When a Cr monomer at a close-packed step on Cu(100) is calculated with transition-state theory on PBEsol with r2SCAN+rVV10's prefactor (remark: the same calculation in r2SCAN+rVV10 missed its lab check on barriers), the rate constant k(25 °C) per path for terrace hops is 96000 s⁻¹, the rate constant k(100 °C) per path for terrace hops is 3.1e+06 s⁻¹, the rate constant k(250 °C) per path for terrace hops is 1.6e+08 s⁻¹ and the rate constant k(400 °C) per path for terrace hops is 1.5e+09 s⁻¹.
When an Ag monomer at a close-packed step on Rh(100) is calculated with transition-state theory on PBEsol (remark: the same calculation in r2SCAN+rVV10 missed its lab check on barriers), the rate constant k(25 °C) per path for terrace hops is 5500 s⁻¹, the rate constant k(100 °C) per path for terrace hops is 300000 s⁻¹, the rate constant k(250 °C) per path for terrace hops is 2.9e+07 s⁻¹ and the rate constant k(400 °C) per path for terrace hops is 3.7e+08 s⁻¹.
When isolated Au(ads) at step B (triangular microfacet) of Ru(0001) is calculated with transition-state theory on RPBE with PBEsol's prefactor (remark: the same calculation in r2SCAN+rVV10 missed its lab check on barriers), the rate constant k(25 °C) per path for terrace hops is 2.4e+10 s⁻¹ and the rate constant k(100 °C) per path for terrace hops is 5.3e+10 s⁻¹.
When a single Mn adatom at an A step (with a square microfacet) of Hf(0001) is calculated with transition-state theory on r2SCAN+rVV10 with PBEsol's prefactor (remark: this method missed its lab check on barriers; the search for paths was incomplete; a saddle lies slightly off the traced path; functionals disagree on its spin; the slab's magnetism may be an artefact; only a scale, as the barrier is under 3 kT), the rate constant k(25 °C) per path for terrace hops is 1.2e+11 s⁻¹, the rate constant k(100 °C) per path for terrace hops is 2e+11 s⁻¹, the rate constant k(250 °C) per path for terrace hops is 3.6e+11 s⁻¹ and the rate constant k(400 °C) per path for terrace hops is 5e+11 s⁻¹.
We ran transition-state theory on PBEsol on one adsorbed Ir atom at a B-type step (triangular microfacet) of Ir(111) with an alternating Ir–Co step edge (remark: the same calculation in r2SCAN+rVV10 missed its lab check on barriers; the adatom is metastable, as it's lower once it enters or rearranges the surface; the added element's arrangement is assumed) and found that its rate constant k(25 °C) per path for terrace hops is 350000 s⁻¹, its rate constant k(100 °C) per path for terrace hops is 8.4e+06 s⁻¹, its rate constant k(250 °C) per path for terrace hops is 3.2e+08 s⁻¹ and its rate constant k(400 °C) per path for terrace hops is 2.4e+09 s⁻¹.
We ran transition-state theory on r2SCAN+rVV10 on isolated Ni(ads) at step B (triangular microfacet) of Al(111) (remark: this method missed its lab check on barriers; the adatom is metastable, as it's lower once it enters or rearranges the surface) and found that its rate constant k(25 °C) per path for terrace hops is 1.8e+10 s⁻¹, its rate constant k(100 °C) per path for terrace hops is 5e+10 s⁻¹ and its rate constant k(250 °C) per path for terrace hops is 1.7e+11 s⁻¹.
We ran transition-state theory on RPBE with PBEsol's prefactor on isolated Ag(ads) at step B (triangular microfacet) of Zr(0001) (remark: the same calculation in r2SCAN+rVV10 missed its lab check on barriers; the program warned about an electronic state; the slab's magnetism may be an artefact; only a scale, as the barrier is under 3 kT) and found that its rate constant k(25 °C) per path for terrace hops is 1.5e+11 s⁻¹, its rate constant k(100 °C) per path for terrace hops is 2.3e+11 s⁻¹, its rate constant k(250 °C) per path for terrace hops is 3.8e+11 s⁻¹ and its rate constant k(400 °C) per path for terrace hops is 5e+11 s⁻¹.
When a single Zr adatom at a B step (with a triangular microfacet) of Pd(111) is calculated with transition-state theory on r2SCAN+rVV10 with PBEsol's prefactor (remark: this method missed its lab check on barriers; the adatom is metastable, as it's lower once it enters or rearranges the surface; the program warned about an electronic state; the slab's magnetism may be an artefact), the rate constant k(25 °C) per path for terrace hops is 8.7e+10 s⁻¹.